Q: What does PET-OMat-S (machine-learned potential) give for a two-dimensional crystal of ordered W₀.₅Mo₀.₅S₂ (uniaxially strained in-plane by +3%, normal to a shortest lattice vector)?
A: The strain energy per atom is 9.511 meV per atom and the uniaxial stress as force per unit width (positive for tension) is 3.416 N/m.

Task: estimate the SevenNet-0 (machine-learned potential) result for Ni₄PtCo₃Si₄ [Pm] (+3.6% [010]/[100] shear strain).
Answer: strain energy per atom 2.994 meV per atom and stress in shear 2.343 GPa

Task: estimate the PBE+D3(BJ) result for ordered GeS₀.₂₅Se₁.₇₅ [C2] (+0.5% biaxial strain parallel to (010)) (remark: doubtful: it relaxed to a cell whose proportions differ from the given one's by over 8%).
Answer: strain energy per atom 0.241 meV per atom and avg. in-plane stress (+ = tension) 0.296 GPa

Task: estimate the LDA result for TiZrBa₂O₆ [P4/mmm] (+1.5% [001] uniaxial strain).
Answer: strain energy per atom 2.342 meV per atom